Relaxed structures from a DFT study of Sn on Si's site at the threading edge (a-type) dislocation in SiC (P63mc)

They can include metastable forms and reference structures, such as a clean host or a free molecule. Learned potentials proposed many of the starting structures, and made any amorphous part.

The defect in the dipole's cell (C240Si239Sn, charge +2), relaxed in r2SCAN:
480
Lattice="13.9724 -16.1839 0.0157 16.7774 16.1839 -0.0009 0 0 10.0766" pbc="T T T"
Si 21.335 -8.509 0.014
Si 19.743 -5.717 0.017
Si 22.887 -5.704 0.015
Si 11.825 -3.2 0.007
Si 14.86 -3.148 0.009
Si 17.985 -3.05 0.016
Si 21.319 -2.857 0.03
Si 4.806 -0.777 0.049
Si 19.116 -0.272 0.047
Si 23.41 -0.279 0.02
Si 4.068 2.121 0.011
Si 7.644 2.121 0.021
Si 10.837 2.259 0.003
Si 9.01 4.939 0.004
Si 7.09 -0.799 0.073
C 5.952 -3.496 1.846
C 18.736 -0.139 1.844
C 14.877 -13.968 1.9
C 10.449 -11.253 1.885
C 13.513 -11.276 1.897
C 16.645 -11.305 1.909
C 8.998 -8.612 1.882
C 12.04 -8.608 1.892
C 15.116 -8.588 1.902
C 18.234 -8.545 1.909
C 21.333 -8.5 1.914
C 7.476 -6.033 1.875
C 10.488 -5.971 1.888
C 13.512 -5.906 1.898
C 16.595 -5.844 1.905
C 19.744 -5.689 1.911
C 22.893 -5.694 1.909
C 8.88 -3.369 1.886
C 3.033 -3.287 1.886
C 11.814 -3.224 1.897
C 14.839 -3.165 1.902
C 17.946 -3.056 1.905
C 24.655 -3.053 1.896
C 4.711 -0.675 1.916
C 7.243 -0.73 1.923
C 1.891 -0.492 1.867
C 9.945 -0.522 1.875
C 12.896 -0.447 1.887
C 15.896 -0.392 1.894
C 26.592 -0.408 1.897
C 29.641 -0.445 1.894
C 23.564 -0.281 1.886
C 4.137 2.099 1.9
C 7.513 2.076 1.908
C 10.767 2.23 1.897
C 28.552 2.25 1.889
C 13.863 2.3 1.887
C 25.544 2.317 1.87
C 16.833 2.394 1.871
C 19.755 2.503 1.862
C 22.611 2.457 1.859
C 5.829 4.838 1.896
C 8.978 4.912 1.904
C 12.101 4.989 1.894
C 15.16 5.031 1.885
C 24.203 5.003 1.875
C 18.179 5.062 1.88
C 21.191 5.094 1.873
C 22.724 7.617 1.875
C 10.468 7.705 1.896
C 13.57 7.7 1.889
C 16.626 7.691 1.884
C 19.659 7.659 1.876
C 21.201 10.187 1.873
C 18.187 10.307 1.882
C 12.067 10.399 1.891
C 15.153 10.365 1.886
C 16.839 13.02 1.885
C 13.793 13.061 1.886
C 21.377 -2.787 1.953
Si 13.247 -14.859 2.526
Si 11.942 -12.162 2.524
Si 15.037 -12.181 2.525
Si 10.507 -9.498 2.523
Si 13.569 -9.496 2.527
Si 16.675 -9.484 2.529
Si 19.793 -9.48 2.529
Si 5.944 -6.853 2.522
Si 8.993 -6.881 2.524
Si 12.018 -6.845 2.527
Si 15.077 -6.791 2.53
Si 18.2 -6.695 2.534
Si 21.322 -6.627 2.533
Si 4.445 -4.287 2.519
Si 7.443 -4.328 2.521
Si 10.396 -4.226 2.527
Si 13.373 -4.127 2.529
Si 16.453 -4.049 2.535
Si 26.162 -3.997 2.534
Si 19.651 -3.812 2.526
Si 22.99 -3.843 2.518
Si 5.966 -1.831 2.538
Si 8.678 -1.647 2.541
Si 3.214 -1.543 2.541
Si 11.51 -1.45 2.528
Si 14.484 -1.386 2.52
Si 28.049 -1.351 2.528
Si 17.537 -1.299 2.518
Si 24.973 -1.286 2.523
Si 21.82 -0.824 2.49
Si 5.757 0.986 2.47
Si 9.274 1.218 2.51
Si 2.405 1.262 2.507
Si 12.414 1.335 2.518
Si 15.443 1.392 2.514
Si 26.971 1.362 2.522
Si 18.36 1.541 2.497
Si 21.158 1.506 2.478
Si 24.003 1.473 2.508
Si 4.228 3.926 2.503
Si 7.426 3.922 2.504
Si 10.59 4.042 2.514
Si 13.676 4.097 2.517
Si 25.678 4.075 2.516
Si 16.697 4.153 2.512
Si 19.709 4.216 2.516
Si 22.667 4.182 2.51
Si 24.235 6.736 2.518
Si 8.928 6.757 2.519
Si 12.034 6.798 2.519
Si 15.104 6.804 2.518
Si 18.143 6.803 2.518
Si 21.185 6.807 2.519
Si 16.65 9.448 2.52
Si 19.668 9.382 2.52
Si 10.477 9.535 2.521
Si 13.594 9.486 2.519
Si 15.276 12.135 2.518
Si 18.276 12.053 2.522
Si 17.098 14.788 2.518
C 5.944 -1.887 4.335
C 13.294 -14.869 4.425
C 11.962 -12.171 4.419
C 15.054 -12.188 4.425
C 10.513 -9.503 4.413
C 13.574 -9.503 4.422
C 16.678 -9.493 4.431
C 19.795 -9.496 4.438
C 5.939 -6.863 4.401
C 8.99 -6.892 4.406
C 12.012 -6.854 4.417
C 15.068 -6.8 4.429
C 18.192 -6.712 4.442
C 21.315 -6.629 4.441
C 4.441 -4.307 4.388
C 7.44 -4.346 4.393
C 10.383 -4.243 4.407
C 13.342 -4.14 4.421
C 16.407 -4.059 4.439
C 26.19 -3.997 4.436
C 19.527 -3.865 4.404
C 23.057 -3.856 4.403
C 8.705 -1.685 4.402
C 3.24 -1.549 4.403
C 11.476 -1.465 4.415
C 14.438 -1.407 4.415
C 28.086 -1.36 4.422
C 17.495 -1.341 4.406
C 24.984 -1.285 4.416
C 21.786 -0.378 4.364
C 5.704 1.035 4.419
C 9.251 1.195 4.425
C 2.439 1.252 4.417
C 12.369 1.315 4.422
C 21.247 1.268 4.376
C 15.399 1.374 4.418
C 27.018 1.352 4.416
C 18.321 1.507 4.408
C 24.075 1.483 4.4
C 4.232 3.925 4.413
C 7.418 3.889 4.418
C 10.576 4.024 4.418
C 13.659 4.079 4.417
C 16.686 4.128 4.409
C 19.723 4.125 4.398
C 22.664 4.149 4.39
C 25.696 4.073 4.409
C 8.921 6.741 4.422
C 24.231 6.724 4.403
C 12.027 6.786 4.419
C 15.101 6.789 4.413
C 18.147 6.769 4.403
C 21.179 6.785 4.398
C 16.659 9.432 4.407
C 19.666 9.367 4.398
C 10.474 9.528 4.426
C 13.599 9.478 4.416
C 18.295 12.043 4.4
C 15.304 12.124 4.41
C 17.139 14.777 4.409
Si 14.902 -13.971 5.049
Si 10.464 -11.257 5.043
Si 13.524 -11.284 5.045
Si 16.646 -11.313 5.043
Si 8.996 -8.626 5.042
Si 12.04 -8.618 5.045
Si 15.113 -8.6 5.047
Si 7.47 -6.054 5.044
Si 10.479 -5.991 5.045
Si 13.496 -5.922 5.047
Si 3.048 -3.308 5.038
Si 11.783 -3.247 5.047
Sn 21.284 -2.64 5.018
Si 4.777 -0.709 5.008
Si 26.634 -0.41 5.044
Si 23.603 -0.206 5.036
Si 7.511 2.044 5.044
Si 4.127 2.112 5.029
Si 10.742 2.227 5.043
Si 28.587 2.241 5.047
Si 13.824 2.294 5.046
Si 25.588 2.322 5.048
Si 19.81 2.364 5.047
Si 22.64 2.408 5.023
Si 5.827 4.825 5.035
Si 8.969 4.893 5.031
Si 12.089 4.98 5.038
Si 15.15 5.02 5.041
Si 18.188 5.023 5.038
Si 24.208 4.986 5.037
Si 21.191 5.059 5.032
Si 19.659 7.643 5.038
Si 22.718 7.6 5.039
Si 10.466 7.693 5.037
Si 13.57 7.694 5.038
Si 16.631 7.673 5.038
Si 21.196 10.169 5.041
Si 18.194 10.294 5.037
Si 12.078 10.398 5.039
Si 15.166 10.354 5.037
Si 16.866 13.007 5.037
Si 13.827 13.054 5.035
Si 18.229 -8.565 5.05
Si 21.331 -8.514 5.051
Si 16.575 -5.862 5.054
Si 19.722 -5.722 5.053
Si 22.897 -5.695 5.053
Si 5.944 -3.545 5.056
Si 8.866 -3.422 5.053
Si 14.793 -3.188 5.051
Si 17.89 -3.101 5.062
Si 24.686 -3.047 5.052
Si 7.223 -0.964 5.092
Si 1.926 -0.507 5.056
Si 9.922 -0.546 5.065
Si 12.847 -0.463 5.051
Si 29.681 -0.455 5.052
Si 15.796 -0.384 5.058
Si 18.557 -0.128 5.146
Si 16.799 2.388 5.058
C 14.889 -13.966 6.942
C 13.517 -11.27 6.934
C 16.639 -11.301 6.938
C 10.454 -11.249 6.928
C 9.004 -8.592 6.921
C 12.04 -8.598 6.931
C 15.115 -8.585 6.94
C 18.234 -8.559 6.949
C 21.333 -8.516 6.949
C 7.478 -6.012 6.917
C 10.482 -5.952 6.926
C 13.506 -5.898 6.936
C 16.595 -5.845 6.949
C 5.946 -3.509 6.911
C 8.854 -3.351 6.915
C 3.041 -3.295 6.904
C 11.789 -3.218 6.928
C 14.826 -3.163 6.938
C 5.123 -0.788 6.876
C 6.755 -0.805 6.894
C 2.051 -0.514 6.935
C 9.778 -0.54 6.939
C 12.834 -0.461 6.934
C 29.705 -0.454 6.938
C 15.868 -0.409 6.934
C 26.633 -0.416 6.932
C 18.911 -0.327 6.915
C 23.592 -0.322 6.917
C 4.124 2.119 6.928
C 7.584 2.106 6.937
C 10.785 2.242 6.937
C 28.569 2.248 6.935
C 13.864 2.298 6.935
C 25.55 2.306 6.93
C 16.862 2.356 6.934
C 19.765 2.52 6.9
C 22.642 2.516 6.887
C 5.836 4.816 6.936
C 8.994 4.923 6.927
C 12.108 4.998 6.929
C 15.169 5.026 6.927
C 24.213 5.035 6.913
C 18.177 5.08 6.913
C 21.19 5.138 6.898
C 22.725 7.646 6.913
C 10.469 7.709 6.932
C 13.573 7.707 6.928
C 16.626 7.703 6.92
C 19.655 7.683 6.912
C 21.197 10.203 6.913
C 18.189 10.318 6.916
C 12.062 10.409 6.932
C 15.158 10.375 6.924
C 16.86 13.023 6.918
C 13.799 13.065 6.923
C 19.742 -5.706 6.956
C 22.873 -5.684 6.956
C 17.967 -3.068 6.958
C 24.611 -3.045 6.952
C 21.279 -2.794 7.149
Si 4.572 -2.503 7.543
Si 21.209 3.447 7.549
Si 16.537 -13.102 7.571
Si 13.378 -13.047 7.568
Si 12.001 -10.369 7.565
Si 15.09 -10.387 7.567
Si 18.234 -10.415 7.57
Si 8.971 -10.328 7.561
Si 7.488 -7.73 7.561
Si 10.518 -7.712 7.564
Si 13.562 -7.691 7.566
Si 16.654 -7.666 7.57
Si 19.774 -7.587 7.572
Si 22.875 -7.553 7.572
Si 5.952 -5.197 7.564
Si 8.951 -5.103 7.567
Si 11.951 -5.007 7.565
Si 15.002 -4.966 7.569
Si 18.109 -4.883 7.576
Si 24.5 -4.843 7.572
Si 21.301 -4.732 7.602
Si 7.329 -2.545 7.564
Si 10.224 -2.326 7.563
Si 13.225 -2.254 7.565
Si 16.29 -2.202 7.571
Si 26.281 -2.184 7.567
Si 19.473 -2.077 7.624
Si 23.101 -2.053 7.612
Si 3.758 0.346 7.564
Si 0.579 0.447 7.557
Si 8.07 0.351 7.581
Si 11.204 0.465 7.568
Si 14.252 0.522 7.572
Si 25.202 0.546 7.566
Si 28.24 0.482 7.567
Si 17.244 0.606 7.587
Si 22.349 0.828 7.558
Si 20.124 0.851 7.57
Si 5.845 2.946 7.57
Si 9.121 3.114 7.56
Si 12.269 3.207 7.563
Si 27.101 3.175 7.566
Si 15.312 3.258 7.569
Si 24.145 3.307 7.554
Si 18.272 3.355 7.556
Si 7.39 5.802 7.556
Si 10.52 5.886 7.557
Si 13.619 5.923 7.559
Si 22.722 5.933 7.557
Si 16.658 5.952 7.557
Si 19.672 5.967 7.557
Si 21.193 8.489 7.558
Si 12.028 8.611 7.557
Si 15.111 8.603 7.557
Si 18.152 8.573 7.556
Si 19.73 11.141 7.556
Si 13.648 11.286 7.555
Si 16.714 11.252 7.555
Si 18.429 13.894 7.553
Si 15.398 13.957 7.553
C 8.96 -10.321 9.443
C 7.491 -7.712 9.441
C 5.958 -5.163 9.435
C 4.52 -2.485 9.426
C 7.388 -2.505 9.433
C 3.576 0.376 9.431
C 8.266 0.39 9.437
C 0.486 0.461 9.442
C 22.055 0.831 9.443
C 27.064 3.186 9.448
C 15.357 3.268 9.449
C 24.111 3.309 9.426
C 18.306 3.358 9.427
C 21.208 3.496 9.416
C 16.67 5.958 9.444
C 19.673 5.986 9.435
C 22.725 5.951 9.434
C 21.199 8.504 9.439
C 15.11 8.611 9.45
C 18.149 8.583 9.444
C 19.719 11.152 9.445
C 16.7 11.264 9.449
C 18.385 13.91 9.445
C 15.354 13.967 9.448
C 16.513 -13.094 9.474
C 13.344 -13.037 9.462
C 11.989 -10.36 9.456
C 15.082 -10.378 9.468
C 18.235 -10.414 9.476
C 10.52 -7.7 9.452
C 13.566 -7.677 9.463
C 16.66 -7.655 9.471
C 19.773 -7.574 9.478
C 22.879 -7.55 9.476
C 8.969 -5.081 9.45
C 11.968 -4.986 9.46
C 15.022 -4.946 9.467
C 18.126 -4.864 9.477
C 24.488 -4.841 9.472
C 21.307 -4.738 9.51
C 10.274 -2.297 9.454
C 13.277 -2.232 9.462
C 16.341 -2.178 9.468
C 26.238 -2.178 9.464
C 19.518 -2.053 9.525
C 23.06 -2.062 9.503
C 11.313 0.486 9.45
C 14.353 0.534 9.458
C 28.159 0.491 9.459
C 17.407 0.6 9.452
C 25.076 0.558 9.453
C 20.411 0.849 9.45
C 5.853 2.902 9.469
C 9.153 3.127 9.468
C 12.31 3.219 9.46
C 7.393 5.805 9.464
C 10.533 5.894 9.462
C 13.634 5.93 9.453
C 12.028 8.616 9.456
C 13.632 11.294 9.452
Si 14.839 -13.958 10.085
Si 13.498 -11.262 10.085
Si 16.624 -11.293 10.089
Si 10.436 -11.24 10.079
Si 8.998 -8.586 10.08
Si 12.036 -8.592 10.083
Si 15.112 -8.577 10.086
Si 18.234 -8.553 10.088
Si 7.48 -5.993 10.079
Si 10.493 -5.946 10.082
Si 13.517 -5.887 10.084
Si 16.606 -5.834 10.086
Si 5.947 -3.447 10.057
Si 3.009 -3.287 10.078
Si 8.888 -3.336 10.081
Si 24.609 -3.037 10.088
Si 1.924 -0.498 10.057
Si 9.91 -0.512 10.065
Si 12.919 -0.442 10.077
Si 15.971 -0.39 10.083
Si 26.543 -0.401 10.086
Si 29.625 -0.442 10.083
Si 13.917 2.315 10.078
Si 25.498 2.319 10.07
Si 28.52 2.257 10.081
Si 16.921 2.376 10.069
Si 19.826 2.534 10.068
Si 22.586 2.515 10.069
Si 5.836 4.822 10.074
Si 12.128 5.011 10.078
Si 15.188 5.043 10.076
Si 24.198 5.036 10.074
Si 18.198 5.093 10.076
Si 21.195 5.164 10.079
Si 10.479 7.715 10.075
Si 13.578 7.717 10.075
Si 16.63 7.712 10.076
Si 19.659 7.699 10.077
Si 22.73 7.659 10.077
Si 21.202 10.223 10.077
Si 18.179 10.325 10.077
Si 12.057 10.416 10.073
Si 15.147 10.384 10.075
Si 16.825 13.036 10.075
Si 13.77 13.077 10.072

The defect in the perfect supercell (C240Si239Sn), relaxed in r2SCAN:
480
Lattice="15.3883 -15.992 0 15.3883 15.992 0 0 0 10.0766" pbc="T T T"
Si 16.927 -13.306 0.049
Si 12.309 -10.66 -0.001
Si 3.096 -0.011 0.049
Si 30.759 -0.011 0.049
Si 7.697 2.665 -0.001
Si 26.158 2.665 -0.001
Si 6.157 5.332 -0.001
Si 9.234 5.33 -0.001
Si 15.389 5.33 -0.001
Si 18.466 5.33 -0.001
Si 24.621 5.33 -0.001
Si 13.849 7.994 -0.001
Si 16.927 7.994 -0.001
Si 20.005 7.994 -0.001
Si 15.388 10.658 0
Si 18.467 10.658 0
C 13.849 -13.327 1.889
C 16.927 -13.307 1.924
C 12.31 -10.66 1.888
C 15.385 -10.653 1.884
C 18.47 -10.653 1.884
C 7.696 -7.998 1.887
C 10.772 -7.996 1.887
C 13.848 -7.991 1.887
C 16.927 -7.991 1.886
C 20.007 -7.991 1.887
C 6.159 -5.336 1.887
C 9.235 -5.332 1.887
C 12.311 -5.328 1.887
C 15.388 -5.327 1.887
C 18.466 -5.327 1.886
C 21.544 -5.329 1.887
C 24.619 -5.332 1.887
C 4.622 -2.674 1.884
C 7.699 -2.668 1.886
C 10.774 -2.665 1.887
C 13.851 -2.664 1.887
C 16.927 -2.663 1.887
C 20.004 -2.664 1.887
C 23.08 -2.665 1.887
C 26.156 -2.668 1.886
C 3.095 -0.011 1.924
C 6.165 -0.002 1.884
C 9.239 0 1.887
C 12.313 0.001 1.887
C 15.389 0.001 1.887
C 18.465 0.001 1.887
C 21.541 0.001 1.887
C 24.616 0 1.887
C 27.69 -0.002 1.884
C 30.759 -0.011 1.925
C 4.617 2.665 1.889
C 7.696 2.665 1.888
C 10.773 2.665 1.888
C 13.85 2.666 1.887
C 16.927 2.666 1.887
C 20.004 2.666 1.887
C 23.081 2.665 1.888
C 26.159 2.665 1.888
C 6.156 5.332 1.888
C 9.233 5.33 1.888
C 12.311 5.33 1.888
C 15.389 5.33 1.888
C 18.466 5.33 1.888
C 21.544 5.33 1.888
C 24.622 5.33 1.888
C 7.694 7.996 1.887
C 10.771 7.994 1.887
C 13.849 7.994 1.888
C 16.927 7.995 1.888
C 20.006 7.994 1.888
C 12.307 10.656 1.887
C 15.388 10.659 1.888
C 18.467 10.659 1.888
C 13.844 13.318 1.885
C 16.927 13.325 1.889
Si 15.384 -14.213 2.532
Si 13.85 -11.548 2.519
Si 16.927 -11.526 2.522
Si 9.234 -8.886 2.518
Si 12.311 -8.883 2.518
Si 15.387 -8.877 2.517
Si 18.468 -8.877 2.517
Si 21.543 -8.883 2.518
Si 7.697 -6.222 2.518
Si 10.774 -6.219 2.518
Si 13.849 -6.215 2.518
Si 16.927 -6.215 2.517
Si 20.005 -6.215 2.518
Si 23.081 -6.219 2.518
Si 6.161 -3.56 2.517
Si 9.237 -3.555 2.518
Si 12.312 -3.552 2.518
Si 15.389 -3.551 2.518
Si 18.466 -3.551 2.518
Si 21.542 -3.552 2.518
Si 24.618 -3.555 2.518
Si 1.539 -0.894 2.532
Si 4.638 -0.901 2.522
Si 7.702 -0.891 2.517
Si 10.776 -0.888 2.518
Si 13.851 -0.887 2.518
Si 16.927 -0.887 2.518
Si 20.003 -0.887 2.518
Si 23.078 -0.888 2.518
Si 26.152 -0.891 2.517
Si 29.217 -0.901 2.522
Si 3.082 1.779 2.532
Si 6.157 1.775 2.519
Si 9.235 1.777 2.519
Si 12.312 1.777 2.518
Si 15.389 1.778 2.518
Si 18.466 1.778 2.518
Si 21.543 1.777 2.518
Si 24.619 1.777 2.519
Si 27.697 1.775 2.519
Si 4.616 4.444 2.519
Si 7.694 4.442 2.519
Si 10.772 4.442 2.519
Si 13.85 4.442 2.519
Si 16.927 4.442 2.519
Si 20.005 4.442 2.519
Si 23.082 4.442 2.519
Si 26.16 4.442 2.519
Si 9.232 7.106 2.518
Si 12.31 7.106 2.519
Si 15.388 7.107 2.519
Si 18.466 7.107 2.519
Si 21.544 7.106 2.519
Si 10.769 9.77 2.518
Si 13.848 9.771 2.519
Si 16.927 9.772 2.519
Si 20.007 9.771 2.519
Si 12.305 12.432 2.517
Si 15.386 12.436 2.519
Si 18.468 12.436 2.519
C 15.387 -14.215 4.425
C 13.851 -11.547 4.415
C 16.927 -11.515 4.399
C 9.235 -8.886 4.413
C 12.312 -8.883 4.413
C 15.386 -8.872 4.411
C 18.468 -8.872 4.411
C 21.543 -8.883 4.413
C 7.699 -6.224 4.412
C 10.774 -6.22 4.412
C 13.849 -6.213 4.412
C 16.927 -6.213 4.412
C 20.005 -6.213 4.412
C 23.08 -6.22 4.412
C 6.165 -3.563 4.411
C 9.239 -3.556 4.412
C 12.313 -3.552 4.412
C 15.389 -3.55 4.412
C 18.465 -3.55 4.412
C 21.541 -3.552 4.412
C 24.616 -3.556 4.412
C 1.539 -0.891 4.425
C 4.647 -0.907 4.399
C 7.707 -0.892 4.411
C 10.778 -0.889 4.412
C 13.852 -0.887 4.412
C 16.927 -0.887 4.412
C 20.003 -0.887 4.412
C 23.077 -0.889 4.412
C 26.148 -0.892 4.411
C 29.208 -0.907 4.399
C 3.079 1.777 4.425
C 6.157 1.774 4.415
C 9.235 1.776 4.413
C 12.312 1.777 4.413
C 15.389 1.778 4.413
C 18.466 1.778 4.413
C 21.542 1.777 4.413
C 24.619 1.776 4.413
C 27.697 1.774 4.415
C 4.615 4.445 4.415
C 7.694 4.442 4.414
C 10.772 4.442 4.413
C 13.85 4.442 4.413
C 16.927 4.442 4.413
C 20.005 4.442 4.413
C 23.082 4.442 4.413
C 26.161 4.442 4.414
C 9.231 7.106 4.413
C 12.31 7.106 4.413
C 15.388 7.107 4.413
C 18.466 7.107 4.413
C 21.545 7.106 4.413
C 10.767 9.768 4.412
C 13.848 9.771 4.413
C 16.927 9.772 4.414
C 20.007 9.771 4.413
C 12.301 12.429 4.411
C 15.386 12.437 4.415
C 18.469 12.437 4.415
Si 13.847 -13.326 5.042
Si 16.927 -13.287 5.01
Si 12.31 -10.66 5.037
Si 15.385 -10.645 5.037
Si 18.47 -10.645 5.037
Si 7.697 -7.999 5.037
Si 10.773 -7.996 5.037
Si 13.847 -7.988 5.036
Si 16.927 -7.988 5.035
Si 20.007 -7.988 5.036
Si 6.161 -5.338 5.037
Si 9.236 -5.333 5.036
Si 12.311 -5.328 5.036
Si 15.388 -5.326 5.036
Si 18.466 -5.326 5.036
Si 21.543 -5.328 5.036
Si 24.618 -5.333 5.036
Si 4.629 -2.678 5.037
Si 7.702 -2.669 5.035
Si 10.776 -2.665 5.036
Si 13.851 -2.663 5.036
Si 16.927 -2.663 5.036
Si 20.003 -2.663 5.036
Si 23.079 -2.665 5.036
Si 26.153 -2.67 5.035
Si 3.112 -0.021 5.01
Si 6.172 -0.005 5.037
Si 9.242 -0.001 5.037
Si 12.315 0.001 5.037
Si 15.39 0.001 5.037
Si 18.465 0.001 5.037
Si 21.54 0.001 5.037
Si 24.613 -0.001 5.037
Si 27.683 -0.005 5.037
Si 30.742 -0.021 5.01
Si 4.619 2.666 5.042
Si 7.696 2.665 5.038
Si 10.774 2.665 5.037
Si 13.85 2.666 5.037
Si 16.927 2.666 5.037
Si 20.004 2.666 5.037
Si 23.081 2.665 5.037
Si 26.158 2.665 5.038
Si 6.156 5.332 5.037
Si 9.233 5.33 5.037
Si 12.311 5.33 5.037
Si 15.389 5.33 5.037
Si 18.466 5.33 5.037
Si 21.544 5.33 5.037
Si 24.622 5.33 5.037
Si 7.693 7.996 5.037
Si 10.77 7.993 5.037
Si 13.849 7.994 5.037
Si 16.927 7.995 5.037
Si 20.006 7.994 5.037
Si 12.305 10.654 5.037
Si 15.387 10.659 5.038
Si 18.468 10.659 5.038
Si 13.837 13.314 5.037
Si 16.927 13.323 5.042
C 13.849 -13.327 6.932
C 16.927 -13.134 6.864
C 12.308 -10.658 6.926
C 15.372 -10.622 6.926
C 18.482 -10.622 6.926
C 7.697 -8.001 6.926
C 10.772 -7.995 6.926
C 13.843 -7.981 6.925
C 16.927 -7.983 6.924
C 20.011 -7.981 6.925
C 6.165 -5.344 6.925
C 9.237 -5.333 6.925
C 12.31 -5.326 6.925
C 15.388 -5.325 6.925
C 18.466 -5.325 6.925
C 21.544 -5.326 6.925
C 24.617 -5.333 6.925
C 4.642 -2.7 6.926
C 7.705 -2.672 6.924
C 10.777 -2.665 6.925
C 13.851 -2.663 6.925
C 16.927 -2.662 6.925
C 20.003 -2.663 6.925
C 23.078 -2.665 6.925
C 26.149 -2.672 6.924
C 3.245 -0.097 6.863
C 30.61 -0.097 6.864
C 6.197 -0.006 6.926
C 9.249 -0.001 6.925
C 12.317 0.001 6.925
C 15.39 0.001 6.925
C 18.465 0.001 6.925
C 21.538 0.001 6.925
C 24.605 -0.001 6.925
C 27.657 -0.006 6.926
C 4.617 2.665 6.932
C 7.699 2.666 6.926
C 10.775 2.666 6.926
C 13.851 2.666 6.926
C 16.927 2.666 6.926
C 20.004 2.666 6.926
C 23.08 2.666 6.926
C 26.156 2.666 6.926
C 6.158 5.334 6.926
C 9.234 5.33 6.926
C 12.311 5.33 6.926
C 15.389 5.33 6.926
C 18.466 5.33 6.926
C 21.543 5.33 6.926
C 24.621 5.33 6.926
C 7.694 7.997 6.926
C 10.769 7.991 6.926
C 13.849 7.993 6.926
C 16.927 7.993 6.926
C 20.006 7.993 6.926
C 12.301 10.647 6.925
C 15.387 10.656 6.927
C 18.468 10.656 6.927
C 13.824 13.292 6.926
C 16.927 13.325 6.932
Si 12.307 -12.437 7.559
Si 15.374 -12.388 7.553
Si 18.48 -12.388 7.553
Si 10.77 -9.772 7.557
Si 13.839 -9.752 7.557
Si 16.927 -9.756 7.556
Si 20.015 -9.753 7.557
Si 9.234 -7.109 7.557
Si 12.307 -7.1 7.556
Si 15.386 -7.1 7.556
Si 18.468 -7.1 7.556
Si 21.547 -7.1 7.556
Si 4.629 -4.462 7.557
Si 7.699 -4.448 7.556
Si 10.773 -4.441 7.556
Si 13.85 -4.439 7.556
Si 16.927 -4.438 7.556
Si 20.005 -4.439 7.556
Si 23.081 -4.441 7.556
Si 26.155 -4.448 7.556
Si 3.114 -1.815 7.553
Si 6.17 -1.786 7.556
Si 9.24 -1.778 7.556
Si 12.314 -1.776 7.556
Si 15.389 -1.775 7.556
Si 18.465 -1.775 7.556
Si 21.541 -1.776 7.556
Si 24.614 -1.778 7.556
Si 27.684 -1.786 7.556
Sn 1.539 0.888 7.562
Si 4.667 0.875 7.553
Si 7.717 0.887 7.557
Si 10.781 0.889 7.557
Si 13.853 0.889 7.557
Si 16.927 0.889 7.557
Si 20.002 0.889 7.557
Si 23.073 0.889 7.557
Si 26.137 0.888 7.557
Si 29.187 0.875 7.553
Si 6.159 3.555 7.559
Si 9.236 3.554 7.557
Si 12.312 3.554 7.557
Si 15.389 3.554 7.557
Si 18.465 3.554 7.557
Si 21.542 3.554 7.557
Si 24.619 3.554 7.557
Si 7.696 6.22 7.557
Si 10.772 6.216 7.557
Si 13.85 6.217 7.557
Si 16.927 6.217 7.557
Si 20.005 6.217 7.557
Si 23.083 6.216 7.557
Si 9.232 8.883 7.557
Si 12.307 8.876 7.557
Si 15.388 8.88 7.557
Si 18.466 8.88 7.557
Si 21.548 8.876 7.557
Si 13.837 11.529 7.557
Si 16.927 11.545 7.559
Si 15.352 14.177 7.554
C 12.309 -12.437 9.453
C 15.39 -12.435 9.453
C 18.464 -12.435 9.453
C 10.771 -9.772 9.452
C 13.846 -9.767 9.451
C 16.927 -9.767 9.451
C 20.009 -9.767 9.451
C 9.233 -7.108 9.451
C 12.309 -7.104 9.451
C 15.387 -7.104 9.451
C 18.467 -7.104 9.451
C 21.545 -7.104 9.451
C 4.619 -4.449 9.451
C 7.696 -4.445 9.451
C 10.772 -4.441 9.451
C 13.849 -4.44 9.451
C 16.927 -4.44 9.451
C 20.005 -4.44 9.451
C 23.082 -4.441 9.451
C 26.158 -4.445 9.451
C 3.082 -1.777 9.453
C 6.16 -1.78 9.451
C 9.236 -1.777 9.451
C 12.312 -1.776 9.451
C 15.389 -1.775 9.451
C 18.466 -1.775 9.451
C 21.542 -1.776 9.451
C 24.619 -1.777 9.451
C 27.695 -1.78 9.451
C 4.618 0.885 9.453
C 7.701 0.889 9.451
C 10.776 0.889 9.451
C 13.851 0.889 9.451
C 16.927 0.889 9.451
C 20.003 0.889 9.451
C 23.079 0.889 9.451
C 26.154 0.889 9.451
C 29.236 0.885 9.453
C 6.157 3.555 9.453
C 9.235 3.554 9.452
C 12.312 3.554 9.451
C 15.389 3.554 9.451
C 18.466 3.554 9.451
C 21.543 3.554 9.451
C 24.62 3.554 9.452
C 7.696 6.22 9.452
C 10.772 6.217 9.452
C 13.85 6.218 9.452
C 16.927 6.218 9.452
C 20.005 6.218 9.452
C 23.082 6.218 9.452
C 9.233 8.884 9.451
C 12.309 8.88 9.451
C 15.388 8.882 9.452
C 18.466 8.882 9.452
C 21.545 8.881 9.451
C 13.847 11.543 9.451
C 16.927 11.547 9.453
C 15.385 14.215 9.454
C 1.539 0.888 9.656
Si 13.849 -13.327 10.075
Si 15.386 -10.654 10.074
Si 18.468 -10.654 10.074
Si 7.695 -7.998 10.075
Si 10.772 -7.995 10.075
Si 13.848 -7.991 10.075
Si 16.927 -7.991 10.074
Si 20.007 -7.991 10.075
Si 6.158 -5.335 10.075
Si 9.235 -5.332 10.075
Si 12.311 -5.328 10.075
Si 15.388 -5.328 10.074
Si 18.466 -5.328 10.074
Si 21.544 -5.329 10.075
Si 24.62 -5.332 10.075
Si 4.622 -2.671 10.074
Si 7.698 -2.668 10.074
Si 10.774 -2.665 10.075
Si 13.85 -2.664 10.075
Si 16.927 -2.663 10.075
Si 20.004 -2.664 10.075
Si 23.081 -2.665 10.075
Si 26.156 -2.668 10.074
Si 6.163 -0.002 10.074
Si 9.238 0 10.075
Si 12.313 0.001 10.075
Si 15.389 0.001 10.075
Si 18.465 0.001 10.075
Si 21.541 0.001 10.075
Si 24.616 0 10.075
Si 27.692 -0.002 10.074
Si 4.617 2.665 10.075
Si 10.774 2.665 10.075
Si 13.851 2.666 10.075
Si 16.927 2.666 10.075
Si 20.004 2.666 10.075
Si 23.081 2.665 10.075
Si 12.311 5.33 10.075
Si 21.543 5.33 10.075
Si 7.694 7.996 10.075
Si 10.771 7.994 10.075
Si 12.308 10.657 10.075
Si 13.844 13.32 10.074
Si 16.927 13.325 10.075
